Calculations on a neutral K vacancy in K2CdN12 (C2/m) (45-atom cell) with LDA yield a largest spin moment on one atom of 0.059 μB.
With PBEsol+D3(BJ), we obtain for P substituting for S in Rb3KS2 (P-4m2) (1 in 8) (remark: doubtful: differences from other cells or methods may come from unequal k-meshes, smearings or other settings) a largest spin moment on one atom of 0.317 μB.